Simulation summary

## GaN(0001) surface precovered with 3/4 ML NH$_{2}$ and 1/4 ML NH$_{3}$ atop Ga, with 5.7 HCl per nm² then adsorbed, surface area of 1.05 nm² per cell
r²SCAN+rVV10 results
remark: a rebuilt layer, which a real surface needn't reach; from a provisional projection; the polar slab has an unscreened field
mean H-N ICOHP (added H bonded to 1 N): -9.32 eV
mean H-N bond order ICOBI (added H bonded to 1 N): 0.83